{"compound": "Ti3TaGa2C2", "space_group": "P3m1", "method": "PBEsol", "remark": "without LO-TO splitting", "highest Γ-point phonon frequency [cm⁻¹]": 685}
{"compound": "K2CuGaF6", "space_group": "C2/m", "method": "PBEsol", "remark": "without LO-TO splitting", "highest Γ-point phonon frequency [cm⁻¹]": 573}
{"compound": "Mn2Co3Al", "space_group": "Cmmm", "system": "biaxial ε∥ = +1.5%, (100) plane", "method": "MACE-MPA-0 (machine-learned potential)", "remark": "without LO-TO splitting", "highest Γ-point phonon frequency [cm⁻¹]": 358}
{"compound": "PbRuTeO6", "space_group": "P312", "system": "biaxially strained by +2% in the (0001) plane, cell otherwise fixed", "method": "r2SCAN", "remark": "without LO-TO splitting", "highest Γ-point phonon frequency [cm⁻¹]": 638}